First-principles data

Within the study of a defect (r2SCAN, against HSE06's band edges), a Ni dopant on a Mg site in monoclinic magnesium metavanadate in C2/m, No. 12 is found to have a ΔH_f of the defect at E_F = E_VBM + E_g/2 in its most favorable growth limit of 0.25 eV and a defect formation energy at mid-gap on the lowest-energy site under the most favorable growth conditions of 0.25 eV.

Within DFT (r2SCAN), tetragonal KLiZnTe2 in I-4m2, No. 119 is found to have an incompressibility of 23 GPa.

Within DFT (r2SCAN), a (110)-oriented tetragonal Hf3Zr2Si4 surface in P41212, No. 92 is found to have a surface energy of 1.98 J/m2.

Within DFT (r2SCAN), the (100) surface of Zr4Fe4Si7 in I4/mmm is found to have an E_ad of H using r²SCAN of -1.27 eV, an E_ad of N using r²SCAN of -2.70 eV and a r2SCAN-calculated ΔΔE_ads(H − N) of 1.44 eV.